{"formula": "KSnF3 (potassium trifluorostannate(II))", "sg": "R-3", "case": "(10-11) surface plane, 5.3 Å film", "xc": "HISS", "EA [eV]": 1.0}
{"formula": "TiIrCo4", "sg": "F-43m", "xc": "revTPSS", "remark": "doubtful", "net magnetization [μ_B/atom]": 1.0}
{"formula": "Pt12CoNi2", "sg": "I4/m", "xc": "EAM (force field)", "VRH shear modulus G [GPa]": 74.55, "Young's modulus (Voigt–Reuss–Hill average) [GPa]": 205.4, "elastic stiffness constant C11 [GPa]": 362.6, "elastic stiffness constant C12 [GPa]": 228.1, "elastic stiffness constant C13 [GPa]": 246.7, "elastic stiffness constant C33 [GPa]": 348.7}
{"formula": "anti-CdI2-type dititanium monoxide", "case": "Al at the Ti position (Al(Ti)), 1 in 18", "xc": "r2SCAN", "substitution energy E_sub [eV]": 0.9}
{"formula": "La3Ag2Al7", "sg": "R-3m", "case": "Pb substituting for Ag, 1 in 8", "xc": "r2SCAN+rVV10", "substitution energy E_sub [eV]": 1.2}
{"formula": "Ti7GaN2", "sg": "Fm-3m", "case": "P at the N position (P(N)), 1 in 8", "xc": "LDA", "remark": "doubtful: the average over energy may be far from the value at the Fermi level itself, and can even change the other way", "mean density of states in a window of roughly ±0.4 eV centred on E_F [states/eV per atom]": 0.926}
{"formula": "Zr4WZn3", "sg": "P4/mmm", "case": "(110) surface, 4.7 Å film", "xc": "HSEsol", "mean density of states in a window of roughly ±0.2 eV centred on E_F [states/eV per atom]": 0.717}
{"formula": "SrY2F8", "sg": "P4/mmm", "case": "Cl at the F position (Cl(F)), 1 in 24", "xc": "r2SCAN", "calculated widest DOS gap near the Fermi level E_F [eV]": 6.511, "calculated HOMO-LUMO gap [eV]": 6.511}
{"formula": "Cd2HgS3", "sg": "P3m1", "case": "neutral Cd vacancy (V(Cd)) (site 2 of 2), 24-atom cell, from the pure elements", "xc": "LDA", "remark": "doubtful: it includes the strain energy of another functional's geometry", "E_f [eV]": 4.0}
{"formula": "Pt5Cu", "sg": "Cmmm", "case": "(010) surface, 11.6 Å film", "xc": "PBEsol", "mean density of states in a window of roughly ±0.2 eV centred on E_F [states/eV per atom]": 1.119}
{"formula": "Sr2MnFeO6", "sg": "P4/mmm", "case": "neutral Mn vacancy (V(Mn)), 40-atom cell, from the pure elements", "xc": "r2SCAN", "remark": "doubtful", "E_f [eV]": 8.8}
{"formula": "Hf2ZrTi7Zn10", "sg": "I4mm", "xc": "PET-OMat-S (machine-learned potential)", "V/N [Å3/atom]": 16}